First-principles data

Np2PaNa3Te6 (space group C2/m) by r2SCAN+rVV10 -> ΔEf -1.24 eV/atom
C15H11CrNO3 (space group P-1) by r2SCAN+rVV10 -> ΔEf -0.19 eV/atom
Ni3Pt4In (space group Pmma) by r2SCAN -> ΔEf -0.19 eV/atom
YLa (space group Pmmn) by r2SCAN -> ΔEf 0.01 eV/atom
Nb3Mo2Ru (space group Cmmm) by r2SCAN -> ΔEf -0.23 eV/atom
RuCo2Zr8 (space group C2/m) by r2SCAN -> ΔEf -0.17 eV/atom
BiSn8Ba2 (space group P-1) by r2SCAN -> ΔEf -0.29 eV/atom
ZnBiNaCl6 (space group P-31c) by r2SCAN+rVV10 -> ΔEf -1.49 eV/atom
La4ScPd15 (space group P4/mmm) by r2SCAN -> ΔEf -0.82 eV/atom
UGeS (space group P4/nmm) by r2SCAN -> ΔEf -1.23 eV/atom
Au12Pd3Mn (space group P4/mmm) by r2SCAN -> ΔEf -0.12 eV/atom
W4Nb5 (space group I4/mmm) by r2SCAN -> ΔEf -0.04 eV/atom
Cs3O (space group P63/mcm) by r2SCAN+rVV10 -> ΔEf -0.92 eV/atom
CsRhF4 (space group P-1) by r2SCAN -> ΔEf -2.28 eV/atom
PdSr2Si3 (space group P6/mmm) by r2SCAN -> ΔEf -0.71 eV/atom
SnPt6Ta (space group P4/mmm) by r2SCAN -> ΔEf -0.55 eV/atom
AlGaY2C (space group P4/mmm) by r2SCAN -> ΔEf -0.54 eV/atom
AgZr3O (space group Cmcm) by r2SCAN -> ΔEf -1.19 eV/atom
Pt2PdBa6 (space group P-31m) by r2SCAN+rVV10 -> ΔEf -0.58 eV/atom
LaRh2O6 (space group P-31m) by r2SCAN -> ΔEf -1.64 eV/atom
IrRh4Cr (space group Cmmm) by r2SCAN -> ΔEf -0.13 eV/atom
Rh5TiMg4 (space group P4/mmm) by r2SCAN -> ΔEf -0.63 eV/atom
CaLaMg2In2 (space group P-3m1) by r2SCAN -> ΔEf -0.47 eV/atom
MoZnO4 (space group C2/m) by r2SCAN -> ΔEf -1.97 eV/atom [experiment: MoZnO4 (P-1): formation enthalpy -1139.7 kJ/mol, or -1.9687 eV/atom]
ZrCrCuSe4 (space group Imma) by r2SCAN -> ΔEf -1.02 eV/atom
PuTh3Ba4N8 (space group R-3m) by r2SCAN -> ΔEf -1.32 eV/atom
In2CuS4 (space group Fd-3m) by r2SCAN -> ΔEf -0.58 eV/atom
Mg2BaCl6 (space group P-31m) by r2SCAN+rVV10 -> ΔEf -2.46 eV/atom
NpYSr2O6 (space group P21/c) by r2SCAN -> ΔEf -3.46 eV/atom
PuTh2Cs3Se6 (space group C2/m) by r2SCAN+rVV10 -> ΔEf -1.82 eV/atom
Sc3Ni2Al (space group P4/mmm) by r2SCAN -> ΔEf -0.47 eV/atom
Bi2CuPaS6 (space group R3) by r2SCAN+rVV10 -> ΔEf -0.83 eV/atom